DFT results

- monoclinic HfO2 [P2_1/c], S_O-Ta_Hf pair, charge -1, spin 1, on the O site with 3 Hf at a mean 2.08 Å, about C1 symmetry, nucleus: Hf with 6 O at 2.04 to 2.34 Å and 1 S at 2.37 Å, 4.41 Å from the atom with the most spin: r²SCAN on HSE06 geometries (remark: hardly checked against measurements for such a metal; the isotropic part lacks core polarization) A_iso(¹⁷⁷Hf) 9.85 MHz, ¹⁷⁷Hf dipolar HFC A_dip (A∥ = A_iso + 2A_dip) 0.56 MHz